diamond-cubic Ge in Fd-3m, In on Ge's site next to a vacancy of Ge, at the measured lattice, charge 0, spin 1/2, about C2h symmetry, nucleus: Ge with 4 Ge at 2.45 to 2.46 Å, 8.22 Å from the atom with the most spin, mean of 2 alike by DD-PBE0 on HSE06 geometries (remark: probably depends on the cell's size; sensitive to the k-mesh) -> net spin on the atom (in its Voronoi cell) 0.005 electrons
hafnium-doped wurtzite Al0.75Sc0.25N (6.25% of the cation sites) with 2.08% compensating cation vacancies, biaxially strained (0%) (0001) film, single Al32Sc12Hf3N48 SQS, coherent polarization reversal through the layered hexagonal phase by LDA (remark: the same calculation in r2SCAN+rVV10 missed its lab check; real films switch at far lower fields) -> intrinsic coercive field from the path's steepest slope (forward) 16.8 MV/cm, intrinsic coercive field from the path's steepest slope (backward) 16.2 MV/cm
thermal atomic layer deposition of Pt on Pt(111) from PtF6 and Zn(C2H5)2, with PtF6 dosed first, doses: 10 Pa for 2 s then 100 Pa for 10 s, with 5 s purges by a mean-field microkinetic model on optB88-vdW//rev-vdW-DF2 (worse than guessing on published processes) (remark: this model missed its lab check; saturation is unsure, as dense layers rebuild the surface; no growth of Pt, with solid C favoured; that may be false, as this functional puts deposition too far uphill; the outcome rests on a by-product's vapour pressure, which is very unsure; the cycles swing, perhaps falsely, and their mean is taken) -> net Pt growth per cycle (300 °C) -0.027 atoms/nm²
SiO2/Si0.5Ge0.5(001) strained to Si, Si dangling bond (backed by two Si and one Ge, a centre of the Pb family) near the interface, 0.9 Å into the Si0.5Ge0.5 from interface 1, total charge 0, reaction: Si• + HCl → Si-Cl + H by r²SCAN+rVV10 (remark: one path at one site in one model; not checked against measurements) -> reaction energy from separated reactants to separated products 0.43 eV
(101) surface of α-cristobalite SiO2 with 4.9 Q³ silanols/nm², band of the Si-O stretch of OH bonded to Si (mixed with the motion of the slab's own bonds; one mode per cell) at the reacting site before the step O-HfCl3* + H2S → O-HfCl2(SH)* + HCl (earlier: HfCl4 binds at O-H and loses Cl as HCl), simulation cell of 1.6 nm² by r²SCAN+rVV10 (remark: such values missed their lab check in r2SCAN+rVV10) -> harmonic wavenumber 967 cm-1, harmonic wavenumber with D in place of H 944 cm-1
hydroxyl-terminated bixbyite In2O3(111) with 3.4 bridging OH groups per square nanometer, surface In atom (bonded to 5 O, and to O of the adsorbate; 1.7 Å below the adsorbate-free surface's top heavy atom; one of 2 alike) beside reacted acetic acid (split into C2H3O2 (on In) and H (on O)), adsorption density 0.56 nm⁻² by HSE06 ΔSCF on r²SCAN+rVV10 geometries (remark: its calibration, in a metal, may not carry over; other products may be lower) -> core-level In 3d5/2 binding energy (from the vacuum level of the adsorbate-free surface, calibrated to one measured line) 448.61 eV
bixbyite lanthanum oxide, Au interstitial defect by r2SCAN (remark: the guest may have taken a host atom's site) -> distance from the Au atom to its nearest neighbour, O (charge -1) 2.53 Å
rhombohedral perovskite lanthanum aluminate, O-site F adjacent to a La monovacancy, charge-state-specific ground-state geometry by DD-r²SCAN (remark: rough, as the host's stress is far from linear; not checked against measurements) -> pressure coefficient of the transition level's height above the valence band (-1/-2) -2 meV/GPa, pressure coefficient of the transition level's depth below the conduction band (-1/-2) -6 meV/GPa
ordered Hf0.5Zr0.5O2 in Pc, no. 7, N interstitial defect, total spin moment of 0 μB in the +5 charge state and 1 μB in the +4 charge state, with a metastable structure in the +4 charge state by r2SCAN (remark: one charge is never the lowest (negative U); an unsure charge correction; one charge would lose its carrier to a band; a lower structure may be missing; this method missed its lab check) -> transition level above valence band (+5/+4) 0.00 eV, transition level below conduction band (+5/+4) 4.47 eV
alpha-Al2O3 in R-3c, Ca on Al's site, charge +1, spin 1, about C1 symmetry, nucleus: Al with 6 O at 1.80 to 2.12 Å, 2.12 Å from the atom with the most spin by HSE06 (remark: the isotropic part lacks core polarization) -> isotropic ²⁷Al hyperfine coupling a -12.6 MHz, axial ²⁷Al hyperfine coupling b (A∥ = a + 2b) 0.30 MHz
amorphous In-Ga-Zn oxide (In:Ga:Zn = 3:2:1), In atom (neighbours O at 2.07, 2.10, 2.11, 2.11 and 2.26 Å; nearest metal Ga at 2.91 Å; 2.33 Å from the defect) at an O vacancy (charge +2; the missing O was bonded to 4 In; nearest metals In at 2.3 Å, In at 2.5 Å, In at 2.6 Å, In at 2.9 Å and In at 3.2 Å) by HSE06 ΔSCF on r²SCAN geometries (remark: not checked against measurements; a learned potential made the glass; without the cell's charged background, about 0.2 eV higher per unit of positive charge) -> core-level In 3d binding-energy shift (relative to its element's mean in the defect-free film) 0.59 eV
NiF2 (110), reaction Ni* + 2 F* + HCOOH(g) → Ni vacancy + NiF(HCOO)(g) + HF(g) at a top Ni atom (originally bonded to 5 F), cell area 1.20 nm² by ωB97M-V//r²SCAN+rVV10 (remark: r2SCAN+rVV10 missed its lab check on which materials etch) -> overall reaction energy per atom removed 5.30 eV